First-principles data

amorphous InGaZnO4 (cooled at 3 K/ps), O atom (bonded to 3 In and 1 Ga; 3.40 Å from the defect) at an O vacancy with one H 2.9 Å away (charge -1; as H on metal; the missing O was bonded to 3 In; the metals nearest to the vacant site are In at 1.9 Å, In at 1.9 Å, In at 2.0 Å, Zn at 2.9 Å and Ga at 3.5 Å) by LAK on r²SCAN geometries (remark: such values missed their lab check; a learned potential made the glass; metals trap two of the electrons, and in HSE06 such forms are almost never as stable as charge +1; includes a lasting rearrangement of the glass) → C_Q(¹⁷O) -2.36 MHz
the first transition state in the aqueous cleavage of the Si-Si bond of Si(SiH3)2(OH)-SiH3 (a cluster model of silicon) by OH⁻, 2 further explicit waters, etchant at 1 mol/L, associative path; at this point: Si-O forms and H transfer by ωB97M-V/SMD//B3LYP-D4 → Si–Si(leaving group) Wiberg bond index 0.94, q<sub>IAO</sub>(central Si) 0.58 e, charge of the departing Si atom in the intrinsic atomic orbital basis 0.35 e, Wiberg index of the developing Si···O bond 0.12
Cl loss from SiH<sub>2</sub>Cl<sub>2</sub>* to form SiH<sub>2</sub>Cl* and Cl* on the Si-terminated (111) facet of C54-type TiSi<sub>2</sub> already bearing 5.9 I adatoms per nm², 1.36 nm² cell by harmonic transition-state theory on rev-vdW-DF2 (remark: this method missed its lab check on clean surfaces' barriers; the surface itself rearranges; the layer rearranges into a lower form than its reference; the layer has a lower arrangement that the search missed; counts from the reactant's rearranged layer; the saddle is mainly another motion than the bond's breaking) → lg(k<sub>fwd</sub>/s⁻¹) at 200 °C -1.9, lg(k<sub>fwd</sub>/s⁻¹) at 300 °C 0.3, lg(k<sub>fwd</sub>/s⁻¹) at 400 °C 1.9
surface decomposition of SiH<sub>2</sub>I<sub>2</sub>* to SiH<sub>2</sub>I* + I* on the Si termination of Mo<sub>5</sub>Si<sub>3</sub>(110) by optB88-vdW//rev-vdW-DF2 (remark: the same calculation in rev-vdW-DF2 missed its lab check; the barrier may be too low, as DFT didn't follow the whole path; it probably has a faster way to split) → activation energy from the adsorbed reactant 0.46 eV, apparent activation energy relative to the gas-phase reactant -1.53 eV
gas-phase addition reaction Ru[C(CH2)3](CO)<sub>2</sub> + GeH<sub>4</sub> → RuH(GeH<sub>3</sub>)[C(CH2)3](CO)<sub>2</sub>, tmm: trimethylenemethane by ωB97M-V//ωB97X-D3(BJ) (remark: this method missed its lab check on transition metals' reaction enthalpies; a species has a lower, rearranged form; the bond is only partly broken in the product) → ΔH<sub>r</sub>(T = 298 K) -108.6 kJ/mol, reaction free energy ΔG at 100 °C and 1 bar -54.2 kJ/mol, reaction free energy ΔG at 200 °C and 1 bar -39.2 kJ/mol, reaction free energy ΔG at 300 °C and 1 bar -24.3 kJ/mol, reaction free energy ΔG at 400 °C and 1 bar -9.5 kJ/mol
In at the coincidence interface of Ru(0001) with O-terminated α-quartz SiO2(0001), one solute atom per 0.82 nm², matched at 13:4 surface cells, rotated by 13.9°, SiO2 strained by -0.9% and -0.9% by PBEsol (remark: the same calculation in r2SCAN missed its lab check; an idealized interface, with no sites tried inside the SiO2; the fracture surfaces are metastable; the bare oxygen-rich face may have a lower form) → free-surface minus interface segregation energy per solute atom (Rice-Wang, negative = embrittling), with the solute on the Ru fracture surface -0.78 eV
low quartz (SiO<sub>2</sub>), C on the O site paired with C on the Si site (CO–CSi), in its lowest form at each charge by r²SCAN (remark: not checked against measurements) → charge-state transition level (2+/+) referenced to the VBM 0.96 eV, pressure coefficient of ε(+2/+1) − E<sub>V</sub> 42 meV/GPa, d[E<sub>C</sub> − ε(+2/+1)]/dP 51 meV/GPa
a-In–Ga–Zn–O with cation ratio In:Ga:Zn = 3:1:1, Zn atom (bonded to 4 O; 3.67 Å from the defect) at an O vacancy (charge 0; the missing O was bonded to 3 In; nearest metals In at 1.7 Å, In at 1.9 Å, In at 2.0 Å, In at 3.6 Å and Zn at 3.7 Å) by r²SCAN (remark: such values missed their lab check; a learned potential made the glass) → ⁶⁷Zn quadrupolar coupling constant C_Q 27.6 MHz, quadrupolar asymmetry parameter η<sub>Q</sub> 0.45